Q: What does r2SCAN+D4 give for 1T-zirconium disulfide?
A: The κ_L along a at 300 K (BTE, r2SCAN) is 16.85 W m⁻¹ K⁻¹, the κ_L along b at 300 K (r2SCAN, phonon BTE) is 16.85 W m⁻¹ K⁻¹, the c-axis lattice thermal conductivity at 300 K from the Boltzmann transport equation with r2SCAN is 2.57 W m⁻¹ K⁻¹, the fractional four-phonon contribution to the inverse lifetime of heat-carrying phonons at 300 K from Boltzmann transport theory at the r2SCAN level is 7.7 %, the phonon mean-free-path at a normalised accumulated thermal conductivity of 0.5 at 300 K (Peierls–Boltzmann equation, r²SCAN) is 77.2 nm and the Tr(κ_L)/3 of the isotopically pure material at 300 K (BTE, r2SCAN functional) is 12.25 W m⁻¹ K⁻¹.
In experiments on it, the thermal conductivity is 2.22 W/(m K).

Q: What does Boltzmann equation in r2SCAN, with Gd's mass set to 78 give for Gd₄AsSe₃ (I4/mmm) (temperature: 300, mass of: Gd, mass: 78.0)?
A: The mean relative phonon linewidth at 300 K (BTE, r2SCAN, one element's mass changed) is 0.49 %, the wave-like tunneling fraction of the lattice thermal conductivity at 300 K from the Boltzmann transport equation in r2SCAN with the mass of one element altered is 0.99 %, the Γ_4ph/Γ_total of heat-carrying phonons at 300 K (r2SCAN, BTE, mass of one element changed) is 17.0 % and the mean free path Λ_50 at which the normalized cumulative κ_lat reaches 0.5 (r²SCAN BTE, one element's mass modified, T = 300 K) is 51.0 nm.